Simulation summary

| Crystal | Space group | System | Functional | Calculated band gap Eg [eV] |
|---|---|---|---|---|
| Zr5Li | P4/mmm | - | r2SCAN | 0.0 |
| Sc2SrBaSe6 | Cm | on the lattice of BaSrSc2Te6 | optB88-vdW | 1.8 |
| Si3C | P-4m2 | +1.6% biaxial strain in the (001) plane | GFN1-xTB (tight binding) | 0.0 |
| Ga3PAs2 | Imm2 | - | HISS | 2.2 |
| K2Pb2O3 | I213 | - | HSE06 | 2.4 |
| SrSe3 | P-421m | on the lattice of SrS3 | TASK | 1.5 |
| Ni6ScP4 | P-6m2 | - | HSE06 | 0.0 |
| Al4V2Hf | I4/mmm | - | r2SCAN | 0.0 |